Computed values

- MgPdPt2B (P4/mmm): r2SCAN meta-GGA lightness (L*) 82, a* -4, CIELAB b* (+ yellow, − blue) 5, C*_ab 6
- Cr-Ru-Ir compound Cr2RuIr9 (P4/mmm): r2SCAN meta-GGA Cr 3d orbital occupancy per atom 5.0, occupied Cr 3d band center relative to the Fermi level -2.48 eV, Ru 4d orbital occupancy per atom 7.2, occupied Ru 4d band center relative to the Fermi level -3.46 eV, Ir 5d orbital occupancy per atom 7.8, occupied Ir 5d band center relative to the Fermi level -3.81 eV
- KNa2PO3S (Cm): r2SCAN shifted to the HSE06 gap refractive index n along [010] at λ = 589 nm 1.65, n(589 nm) at 17° from c 1.65, refractive index for 589 nm light polarised at an angle of 55° to the a-axis 1.76
- Rb3PbNp2O9 (rubidium lead neptunium oxide) (P-3m1): r2SCAN+U shortest Np–O distance 2.02 angstrom, shortest Pb–O distance 2.31 angstrom, shortest Rb–O distance 3.03 angstrom
- La-Fe-Co compound La2Fe3Co (R-3m): r2SCAN meta-GGA bare intraband plasma frequency ħω_p 3.56 eV, minimum principal-axis bare plasma energy ħω_p,min 3.50 eV, lowest plasmon energy 12.68 eV, plasmonic FOM (−Re ε/Im ε) at 633 nm 0.09, solar energy absorption of an opaque layer 40 %, visible light transmittance of a 10 nm film 20 %
- ordered Sr0.5Ca0.5Pd2 (F-43m): r2SCAN meta-GGA interband ε_2 at 0.5 eV 29, interband ε_2 at 0.75 eV 31, interband ε_2 at 1 eV 34, interband ε_2 at 1.25 eV 34, interband ε_2 at 1.5 eV 29, interband ε_2 at 2 eV 20
- Nd-Ir compound NdIr3 (R-3m): r2SCAN meta-GGA plasma frequency ω_p 2.99 eV, RMS Fermi velocity 2.74 ×10⁵ m/s, ρ_0λ product 16.3 ×10⁻¹⁶ Ω m², lowest Drude plasma frequency 2.89 eV, maximum plasma frequency 3.18 eV, ρ_0λ along the best axis 15.7 ×10⁻¹⁶ Ω m²
- NaMgCl3 (sodium magnesium chloride) (R-3): HSE06 hybrid DFT computed minimum direct band gap 6.78 eV, computed band gap including spin-orbit coupling 6.75 eV
- Au-Cu-Al compound Au2CuAl (Fm-3m): r2SCAN meta-GGA reflectance dip wavelength 560 nm, R at the reflectance dip 51 %
- Sc-Hf-Pd compound ScHfPd2 (Fm-3m): r2SCAN meta-GGA B_0 141 GPa
- CaGd4O7 (P-1): HSE06 hybrid DFT computed minimum direct band gap 5.32 eV
- C13H12O5 (P21): r2SCAN+rVV10 volume 9 Å³/atom